Calculated properties

gaseous InH3(AsH3), name: (arsine)trihydridoindium by ωB97M-V//ωB97X-D3(BJ) (remark: not checked against measurements) → vertical ionization energy 9.90 eV, adiabatic ionization energy (the cation is in loosely held pieces) 7.48 eV, adiabatic electron affinity 0.27 eV, anion vertical detachment energy 1.24 eV
gaseous AlMe2(O2CH), name: (formato)dimethylaluminium by ωB97M-V//ωB97X-D3(BJ) (remark: not checked against measurements) → vertical ionization energy 9.95 eV, adiabatic ionization energy 9.12 eV
gaseous GeFBr2, name: dibromofluorogermyl radical by CCSD(T)//ωB97X-D3(BJ) (remark: not checked against measurements) → vertical ionization energy 9.54 eV, adiabatic ionization energy 8.49 eV, vertical electron affinity 3.04 eV, adiabatic electron affinity 3.85 eV, anion vertical detachment energy 4.44 eV
gaseous MoCl5(NCO), name: pentachloro(isocyanato)molybdenum by PBE0-D3(BJ)//ωB97X-D3(BJ) (remark: not checked against measurements) → vertical ionization energy 10.54 eV, adiabatic ionization energy (the cation is rearranged) 9.10 eV, vertical electron affinity 4.39 eV, adiabatic electron affinity 4.71 eV, anion vertical detachment energy 4.76 eV
gaseous Pt(CO)3, name: tricarbonylplatinum by r²SCAN-D4//ωB97X-D3(BJ) (remark: not checked against measurements) → vertical ionization energy 9.47 eV, vertical electron affinity 1.34 eV, adiabatic electron affinity 1.62 eV, anion vertical detachment energy 1.61 eV
gaseous NO2, name: nitrogen dioxide by ωB97M-V//ωB97X-D3(BJ) (remark: not checked against measurements) → vertical ionization energy 11.48 eV, adiabatic ionization energy 9.65 eV, vertical electron affinity 1.39 eV, anion vertical detachment energy 2.92 eV
gaseous MnMe(CO)2, name: dicarbonyl(methyl)manganese by ωB97M-V//ωB97X-D3(BJ) (remark: not checked against measurements) → vertical ionization energy 6.96 eV, adiabatic ionization energy 6.39 eV
gaseous Sn(NEtMe), name: (ethylmethylamido)tin by ωB97M-V//ωB97X-D3(BJ) (remark: not checked against measurements) → vertical ionization energy 6.30 eV, adiabatic ionization energy 6.10 eV, vertical electron affinity 0.46 eV, adiabatic electron affinity 0.64 eV, anion vertical detachment energy 0.89 eV